DFT results

solid C8H24B2N2 (SMILES CC(C)(C)[NH+]1[BH2-][NH+](C(C)(C)C)[BH2-]1), molecular crystal, space group Pbca, 4 formula units per primitive cell | rev-vdW-DF2 | mean r(B–N): 1.603 Å | smallest intermolecular H–H separation: 2.02 Å | shortest C···H contact between neighbouring molecules: 2.75 Å | shortest B···H contact between neighbouring molecules: 3.08 Å
solid C7H20BNSi (SMILES [BH3-][N+]1([Si](C)(C)C)CCCC1), molecular crystal, space group P21/c, 4 formula units per primitive cell | rev-vdW-DF2 | mean r(B–N): 1.628 Å | mean r(Si–C): 1.872 Å | mean r(Si–N): 1.847 Å | smallest intermolecular H–H separation: 2.16 Å | shortest C···H contact between neighbouring molecules: 2.86 Å | shortest B···H contact between neighbouring molecules: 3.02 Å